Simulation summary

Σ13(510) grain boundary in Mo with vacancies at both the loose site and the tight site
functional: r²SCAN (on a learned potential's structure, coarse mesh)
segregation energy per point defect: -3.06 eV
grain boundary energy (GBE): 1.995 J/m2

Σ17(410) boundary in Cu with C both inserted in cavity 2 and substituted for the large-volume Cu atom
functional: r²SCAN
segregation energy per point defect: -1.21 eV
grain boundary energy (GBE): -0.49 J/m2
excess volume per unit grain boundary area: 1.07 angstrom